Within r2SCAN, Ni$_\text{i}$ in hexagonal GeO$_{2}$ (remark: a lower state may be missing) is found to have a local magnetic moment on the Ni atom in charge state +2, within its PAW sphere of 1.69 Bohr magnetons, a local magnetic moment on the Ni atom in charge state +1, within its PAW sphere of 0.98 Bohr magnetons and a local magnetic moment on the Ni atom in charge state -1, within its PAW sphere of 0.79 Bohr magnetons.